Q: What does GGA-PBE give for CuGaSSe (space group P3m1) (+1% biaxial strain in the (11-20) plane)?
A: The lattice constant a is 3.957 Å, the lattice constant c is 6.476 Å, the density is 4.667 g/cm³, the mean distance to the nearest neighbour is 2.366 Å, the shortest distance from Ga to its first shell of neighbours is 2.395 Å and the longest distance from Ga to its first shell of neighbours is 2.493 Å.

Task: estimate the GGA-PBE result for Mn2CoNi (space group Pmmm) (+2.25% biaxial strain in the (100) plane).
Answer: lattice constant a 2.493 Å, lattice constant b 3.635 Å, lattice constant c 5.136 Å, density 8.118 g/cm³, mean distance to the nearest neighbour 2.494 Å and shortest distance from Ni to its first shell of neighbours 2.493 Å

Q: What does r²SCAN give for HfZrW2P4 (space group Pmm2)?
A: The lattice constant a is 3.272 Å, the lattice constant b is 3.402 Å, the lattice constant c is 11.61 Å, the density is 9.781 g/cm³, the mean distance to the nearest neighbour is 2.504 Å and the shortest distance from W to its first shell of neighbours is 2.443 Å.

Q: What does r²SCAN give for BiCsF<sub>4</sub> (space group R-3m) (pressure: 1.5 GPa)?
A: The lattice constant a is 4.159 Å, the lattice constant c is 23.14 Å, the density is 6.006 g/cm³, the mean distance to the nearest neighbour is 2.413 Å, the shortest distance from Cs to its first shell of neighbours is 2.900 Å and the longest distance from Cs to its first shell of neighbours is 2.900 Å.

Task: estimate the GGA-PBE result for In2AlGaAs4 (space group Pm) (+1.5% biaxial strain in the (010) plane).
Answer: lattice constant a 6.999 Å, lattice constant b 4.163 Å, lattice constant c 7.408 Å, density 4.816 g/cm³, mean distance to the nearest neighbour 2.548 Å and shortest distance from In to its first shell of neighbours 2.650 Å

Task: estimate the r²SCAN result for Al<sub>4</sub>NPAs<sub>2</sub> (space group R3m) (pressure: 9 GPa).
Answer: lattice constant a 3.647 Å, lattice constant c 36.25 Å, density 3.611 g/cm³, mean distance to the nearest neighbour 2.168 Å, shortest distance from As to its first shell of neighbours 2.312 Å and longest distance from As to its first shell of neighbours 2.366 Å

Task: estimate the GGA-PBE result for ZrHfSr<sub>2</sub>O<sub>6</sub> (space group Amm2) (pressure: 4 GPa).
Answer: lattice constant a 8.244 Å, lattice constant b 5.828 Å, lattice constant c 5.844 Å, density 6.399 g/cm³, mean distance to the nearest neighbour 2.183 Å and shortest distance from Zr to its first shell of neighbours 2.038 Å

Task: estimate the GGA-PBEsol result for PdPtGeSi (space group Pm) (uniaxial strain ∥ [100]: -1%).
Answer: lattice constant a 5.620 Å, lattice constant b 3.584 Å, lattice constant c 6.085 Å, density 10.90 g/cm³, mean distance to the nearest neighbour 2.453 Å and shortest distance from Si to its first shell of neighbours 2.401 Å